{"compound": "HfZr₂SiO₈", "space_group": "Pmm2, No. 25", "method": "SevenNet-0 (machine-learned potential)", "remark": "without LO-TO splitting", "top optical phonon [cm⁻¹]": 709}
{"compound": "In2Ga", "space_group": "Fmmm", "system": "Fmm2 order", "method": "DFT (PBEsol)", "lattice constant a [Å]": 4.666, "lattice constant b [Å]": 4.684, "lattice constant c [Å]": 12.59, "density [g/cm³]": 7.227, "mean distance to the nearest neighbour [Å]": 3.059}